Computed values

Compound; Symmetry; System; Method; Largest phase-matched effective d at 1550 nm [pm/V]; Phase-matched d²/n³ at 1550 nm [pm²/V²]; Powder's d at 1550 nm [pm/V]; Largest d for like polarisations at 1550 nm [pm/V]
N2S3O; Cc; wavelength: 1550; at 1550 nm, r²SCAN carried to HSE06's gap by Miller's rule; 3.91; 2.54; 7.88; 15.01